First-principles data

* intermetallic Ti2Ni3Al [P4/mmm, No. 123]: r2SCAN formation energy -0.46 eV per atom
* intermetallic Y4Ni3Pt [Pmm2, No. 25]: r2SCAN formation energy -0.61 eV per atom
* VMo2Ge [P42/mmc]: r2SCAN formation energy -0.27 eV per atom
* Cu2F3 (copper fluoride) [C2/c, No. 15]: r2SCAN formation energy -1.54 eV per atom